DFT results

HSEsol run on Ca7Ag16InTe16 [P-3m1, No. 164] finished: net magnetization = 0.01 μB per atom
DFT (r2SCAN) run on Gd2HgS4 [I-42d, No. 122] finished: net magnetization = 0.00 μB per atom
r2SCAN+rVV10 run on Cs3In2I7 [I4/mmm, No. 139] finished: net magnetization = 0.00 μB per atom
DFT (r2SCAN) run on ScAu2In [Fm-3m, No. 225] finished: net magnetization = 0.00 μB per atom